{"compound": "YZn2MoO6", "space_group": "Pca2_1, #29", "method": "r2SCAN meta-GGA", "ΔEf [eV atom⁻¹]": -2.4}
{"compound": "Ba3Ni2O5", "space_group": "C2, #5", "method": "r²SCAN+U", "ΔEf [eV atom⁻¹]": -2.1}
{"compound": "HfFeZn2", "space_group": "R3m, #160", "method": "r2SCAN meta-GGA", "ΔEf [eV atom⁻¹]": -0.1}
{"compound": "SnF3", "space_group": "P-1, #2", "method": "r²SCAN+rVV10", "ΔEf [eV atom⁻¹]": -2.6}
{"compound": "NiGa2ZrN4", "space_group": "P31m, #157", "method": "r2SCAN meta-GGA", "ΔEf [eV atom⁻¹]": -0.8}
{"compound": "HfBeB2", "space_group": "Pnma, #62", "method": "r2SCAN meta-GGA", "ΔEf [eV atom⁻¹]": -0.4}
{"compound": "GaBN2", "space_group": "Pm, #6", "method": "r2SCAN meta-GGA", "ΔEf [eV atom⁻¹]": -0.7}
{"compound": "NaMg4", "space_group": "P-6", "method": "r2SCAN meta-GGA", "ΔEf [eV atom⁻¹]": 0.0}
{"compound": "ZnHfMoO6", "space_group": "P-1, #2", "method": "r2SCAN meta-GGA", "ΔEf [eV atom⁻¹]": -2.6}
{"compound": "InReS3", "space_group": "P-1", "method": "r²SCAN+rVV10", "ΔEf [eV atom⁻¹]": -0.7}
{"compound": "Ga5Si", "space_group": "P4/mmm, #123", "method": "r2SCAN meta-GGA", "ΔEf [eV atom⁻¹]": 0.1}
{"compound": "SnSiO4", "space_group": "P2_1, #4", "method": "r²SCAN+rVV10", "ΔEf [eV atom⁻¹]": -2.4}